Computed values

We ran rev-vdW-DF2//r2SCAN+rVV10 on an inhibitor layer of trimethoxy(phenyl)silane (bound by SiPh(OMe)3 → SiC9H13O3* + ½ H2) on clean Cu(111) (supercell area of 1.48 nm²) (remark: r2SCAN+rVV10 missed its lab check on layers' densities and losses; the full layer is unfavourable at 200 °C and 100 Pa; this layer may not form) and found that its saturation coverage (until sites run out or further molecules gain over 0.5 eV less than the first) is 2.0 molecules per nm².
We ran B2GP-PLYP-D3(BJ)//ωB97X-D3(BJ) on the gas-phase ion-pair formation e⁻ + SeCl(OiPr) → SeCl⁻ + OiPr⁺ (rearranged) + e⁻ (remark: not checked against measurements) and found that its thermochemical threshold energy at 0 K is 5.65 eV.
When e + CF3CH=CHF → CF3CHCH + F+ + 2e (dissociative ionization, gas phase) (parent molecule: (E)-1,3,3,3-tetrafluoropropene) is calculated with CCSD(T)//ωB97X-D3(BJ), the thermochemical threshold energy at 0 K is 22.62 eV.
When the gas-phase reaction Hf(N(CH3)2)3Cp + Si(NH2)4 → Hf(NHSi(NH2)3)(N(CH3)2)2Cp + HN(CH3)2 (second reactant: a molecular model of an amino group; surface modeled: silicon nitride) is calculated with transition-state theory with Eckart tunneling on ωB97M-V//ωB97X-D3(BJ) (remark: not checked against measurements; another of the model's groups binds in the highest saddle, which may lie too low; overstated, as the saddle lies below the reactants), the log10 of the rate constant in cm³ molecule⁻¹ s⁻¹ (100 °C, high-pressure limit) is -17.7, the log10 of the rate constant in cm³ molecule⁻¹ s⁻¹ (200 °C, high-pressure limit) is -17.6, the log10 of the rate constant in cm³ molecule⁻¹ s⁻¹ (300 °C, high-pressure limit) is -17.5 and the log10 of the rate constant in cm³ molecule⁻¹ s⁻¹ (400 °C, high-pressure limit) is -17.3.
We ran LC-ωPBE-D3(BJ)/SMD//B3LYP-D4 on H2PO4⁻-assisted hydrolysis of the Si–N bond in Si(NH2)2F-NHSiH3 (a silicon nitride cluster model) in aqueous solution (3 extra explicit H2O, [etchant] = 1 M, associative pathway) (remark: this method missed its lab check; ωB97M-V's Si-N barriers are far below those from measured etch rates) and found that its Gibbs energy barrier at 25 °C (largest rise from the reactants or any minimum reached first) is 37.6 kJ/mol and its log10 of the Eyring rate per bond in s⁻¹ (25 °C, 1 mol/L of etchant) is 6.2.
When an O atom (bonded to 3 Ga; 3.34 Å from the defect) at an O vacancy (charge 0; the missing O was bonded to 3 Ga; nearest metals Ga at 1.3 Å, Ga at 1.7 Å, Ga at 2.4 Å, Ga at 3.3 Å and Ga at 3.7 Å) in amorphous Ga2O3 (a-Ga2O3) is calculated with LAK on r2SCAN geometries (remark: such values missed their lab check; a learned potential made the glass), the quadrupole coupling C_Q of ¹⁷O is 5.21 MHz.
We ran LDA on r2SCAN+rVV10 geometries on a short-circuited TiN(111)/Hf0.5Zr0.5O2(001)/TiN(111) capacitor with a polar Pca2_1 film and Ti-terminated electrodes (t = 8 cation layers, ordered alloy, B1 TiN strain-matched to the film, abrupt monodomain model, P = 0 for cubic fluorite, 1/2 excess F per outermost cation at the top interface, P pointing from bottom to top) (remark: not checked against measurements; the reference film became distorted at an interface; includes any change in the interface's reconstruction) and found that its energy change from the stoichiometric interface (relative to F2 at 0 K, uncorrected) is -4.96 eV per F added.
When the gas-phase reaction Ru(EtCp)2 + H2O → Ru(EtCp)(OH) + EtCpH is calculated with transition-state theory on ωB97M(2)//PBE0-D3(BJ) (remark: not checked against measurements; the saddle lies below the separated products; the barrier from the reactants' complex may be much higher), the log10 of the rate per molecule in s⁻¹ under 100 Pa of the co-reactant (200 °C) is -22.4, the log10 of the rate per molecule in s⁻¹ under 100 Pa of the co-reactant (300 °C) is -16.7 and the log10 of the rate per molecule in s⁻¹ under 100 Pa of the co-reactant (400 °C) is -13.7.
We ran hybrid DFT (HSE06) on interstitial H in a stack of amorphous SiO2 between TiN(001) electrodes with 1.7 extra O per nm² (interface #1, 2.0 Å from the electrode's outermost atomic layer, 8.6×10¹³/cm²) (remark: one site in one model) and found that its number of Bader electrons that the electrode gains from the defect is -0.67 and its Bader charge of the H atom is -0.68 e.
We ran rev-vdW-DF2 on CH3CHOH adsorbed on Mo(110) precovered with 1.8 CH2CHCHCH2 per nm² (1.12 nm² cell) and found that its O-H bond length within the adsorbate is 0.98 Å.
We ran ωB97M-V//ωB97X-D3(BJ) on the gas-phase dissociative ionization e⁻ + SiH3CH2SiH2Me → SiH3CHSiH2CH3 + H⁺ + 2 e⁻ (parent molecule: 1,3-disilabutane) (remark: not checked against measurements) and found that its thermochemical threshold energy at 0 K is 17.65 eV.
When the solid phase of C18H40Cl2N2Si4 (molecular solid crystallizing in P21/c, primitive cell containing 2 formula units) is calculated with rev-vdW-DF2, the density is 1.185 g/cm³ and the lattice constant along the unique axis is 9.579 Å.